{"compound": "clean Mo(110) vs. a-Si3N4, σ(NH2) = 4.3 nm⁻², σ(NH) = 4.3 nm⁻²", "system": "initial uptake of bis(tert-butylimido)bis(dimethylamido)molybdenum after the inhibitor ethanol (100 Pa; a layer with a one-molecule gap in each cell wherever it stays), precursor at 10 Pa", "method": "transition-state theory on optB88-vdW//r²SCAN+rVV10 (no better than guessing on published processes)", "remark": "r2SCAN+rVV10 missed its lab check on sticking probabilities; first steps on ideal surfaces, not a film's selectivity; one patch of a glass that a learned potential made; the slab has a lower form; this approach missed its lab check on selectivity; uptake on Mo(110) is rough; uptake on Si3N4 is rough", "log10 of the uptake rate ratio of Mo(110) to Si3N4 at 150 °C": -25.5, "log10 of the uptake rate ratio of Mo(110) to Si3N4 at 250 °C": -21.1, "log10 of the uptake rate ratio of Mo(110) to Si3N4 at 350 °C": -18.3}